At the DFT (r2SCAN) level, Ta$_6$CN$_2$ (P-31m) shows an a-axis length of 5.326 Å, a c-axis lattice parameter of 4.925 Å, a ρ of 15.45 g/cc and a mean nearest-neighbour distance of 2.159 Å.

At the DFT (r2SCAN) level, In4AlSb3P2 (Cm) (+0.5% biaxial strain in the (001) plane) shows an a-axis length of 22.83 Å, a unit-cell edge length b of 4.423 Å, a c-axis lattice parameter of 6.177 Å, a ρ of 5.048 g/cc, a mean nearest-neighbour distance of 2.586 Å and a shortest center-to-vertex distance in the Al coordination polyhedron of 2.373 Å.

According to DFT (r2SCAN), strontium peroxide (C2/c) has an a-axis length of 7.241 Å, a unit-cell edge length b of 3.810 Å, a c-axis lattice parameter of 7.446 Å, a ρ of 4.418 g/cc, a mean nearest-neighbour distance of 1.844 Å and a β (conventional cell) of 118.9 degrees. Experimentally, SrO2 (tetragonal, I4/mmm) has a density of 4.78 g/cm³ (298 K).

According to DFT (r2SCAN), BaAcO2I (I4mm) has an a-axis length of 4.360 Å, a c-axis lattice parameter of 14.43 Å, a ρ of 6.334 g/cc, a mean nearest-neighbour distance of 2.744 Å and an average distance d$_{avg}$ from I to the 22 nearest atoms of 4.185 Å.

According to DFT (r2SCAN), Pd$_4$RuTi$_3$ (P4/mmm) has an a-axis length of 3.180 Å, a c-axis lattice parameter of 11.89 Å, a ρ of 9.262 g/cc and a mean nearest-neighbour distance of 2.637 Å.

At the r²SCAN+rVV10 level, PdNb2S6 (C2/m) shows an a-axis length of 11.88 Å, a unit-cell edge length b of 3.280 Å, a c-axis lattice parameter of 9.975 Å, a ρ of 4.598 g/cc, a mean nearest-neighbour distance of 2.402 Å and a β (conventional cell) of 115.8 degrees.

According to hybrid DFT (HSE06), Zn$_2$NaRbP$_2$ (P-3m1) has an a-axis length of 4.075 Å, a c-axis lattice parameter of 9.709 Å, a ρ of 3.582 g/cc and a mean nearest-neighbour distance of 2.690 Å.

At the DFT (r2SCAN) level, Co$_5$AlTa$_2$ (C222) (ε_[100] = -1.2%, uniaxial) shows an a-axis length of 5.090 Å, a unit-cell edge length b of 7.588 Å, a c-axis lattice parameter of 5.192 Å, a ρ of 11.32 g/cc, a mean nearest-neighbour distance of 2.523 Å and a shortest center-to-vertex distance in the Al coordination polyhedron of 2.531 Å.